Computed values

rev-vdW-DF2 predicts that an ordered monolayer of the alcohol C4H10O (R-OH → RO* + H*, R = butyl, H* on a surface anion) on clean wurtzite ZnO(10-10) (2.98 molecules/nm², 1 per cell) (remark: this kind of calculation missed its lab check; such tilts were far too large) has an angle between the chain axis and the surface normal of 74 °.